First-principles data

| Crystal | Space group | Case | Theory | Barrier height for migration [eV] |
|---|---|---|---|---|
| C | #227 | interstitial O diffusion, path: the lowest for long-range travel, charge 0 | DFT (r2SCAN) | 3.04 |